Computed values

[rSCAN] antiperovskite Co4N, uniaxially strained by +1% along [111]: magnetic moment = 1.3 μB/atom
[HSE06] Co4Ga3Ge (P4/mmm), +1% uniaxial strain along [110]: magnetic moment = 0.4 μB/atom
[LAK] Sc2Co3Pt (R-3m, rhombohedral): magnetic moment = 0.6 μB/atom
[LDA] MnCu4In (F-43m, cubic), +3% strain along the [110] axis, no transverse cell relaxation: magnetic moment = 0.7 μB/atom
[r2SCAN+rVV10] MoMn2O6 (P-31m, trigonal): magnetic moment = 0.9 μB/atom
[PBEsol] MnCuPtAu (Pmmm, orthorhombic), in the unit cell of MnIrPtAu: magnetic moment = 0.0 μB/atom
[TM] YCr2SiP (I4mm, tetragonal) (remark: not the ground state): magnetic moment = 0.4 μB/atom
[HSE06] Mn2IrGe (P4/mmm, tetragonal): magnetic moment = 2.0 μB/atom